DFT results

Sr2MgWN4 [Pmmn, No. 59] | r2SCAN meta-GGA | electron effective mass m*: 1.10 m_0
Na2In3Ge [Cm, No. 8] | r2SCAN meta-GGA | ħω_p: 3.72 eV | vF,rms: 7.51 ×10⁵ m/s | ρλ: 27.5 ×10⁻¹⁶ Ω m² | ωp,min: 3.16 eV | maximum plasma energy ħω_p: 4.32 eV | electrical resistivity times electron mean free path (ρ·λ) for transport along the best axis: 20.6 ×10⁻¹⁶ Ω m²
CaPd3F9 [Cc, No. 9] | r2SCAN meta-GGA | Bader partial charge averaged over Ca sites: 1.70 e | Bader partial charge averaged over Pd sites: 1.38 e | Bader partial charge averaged over F sites: -0.65 e
UO(P2O7) [C2/m, No. 12] | r2SCAN+rVV10 | mean Bader basin volume V_Bader of U: 14.7 Å^3 | mean Bader basin volume V_Bader of P: 2.9 Å^3 | mean Bader basin volume V_Bader of O: 16.3 Å^3
CsAg2Sc3Te6 [C2/m, No. 12] | r2SCAN+rVV10 | mean Bader basin volume V_Bader of Cs: 41.6 Å^3 | mean Bader basin volume V_Bader of Ag: 21.9 Å^3 | mean Bader basin volume V_Bader of Sc: 11.7 Å^3 | mean Bader basin volume V_Bader of Te: 42.0 Å^3
La2MnPd4Ge3 [P-4m2, No. 115] | r2SCAN meta-GGA | atomic volume: 20 Å^3/atom
Sr2LaAl2O7 [I4/mmm, No. 139] | r2SCAN meta-GGA | dip position in the reflection spectrum: 610 nm | reflectivity at the bottom of the spectral dip: 3 %
K2Dy2NpSe6 [C2/m, No. 12] | r2SCAN+rVV10 | spacing between the uppermost valence band and the next one of like spin: 0.01 eV
BaScPt2Ga2 [P-3m1] | r2SCAN meta-GGA | 11 component of the elastic stiffness tensor in Voigt notation: 154 GPa | 12 component of the elastic stiffness tensor in Voigt notation: 87.3 GPa | 13 component of the elastic stiffness tensor in Voigt notation: 47.8 GPa | 33 component of the elastic stiffness tensor in Voigt notation: 106 GPa | 44 component of the elastic stiffness tensor in Voigt notation: 12.8 GPa | 14 component of the elastic stiffness tensor in Voigt notation: -0.2 GPa
NiSe2 [P-3m1, No. 164] | r2SCAN+rVV10 | shortest Ni–Se bond length: 2.38 Å
Sr(SCN)2 [C2/c, No. 15] | r2SCAN meta-GGA | 46 component of the elastic stiffness tensor in Voigt notation: -5.2 GPa
Ba4CeIr3O12 [C2/m, No. 12] | r2SCAN meta-GGA | 5p-projected electron count per Ba site in the occupied bands: 5.9 | centroid of the occupied Ba 5p PDOS (EF = 0): -12.35 eV | 5d-projected electron count per Ce site in the occupied bands: 1.6 | centroid of the occupied Ce 5d PDOS (EF = 0): -4.05 eV | 4f-projected electron count per Ce site in the occupied bands: 1.0 | centroid of the occupied Ce 4f PDOS (EF = 0): -2.35 eV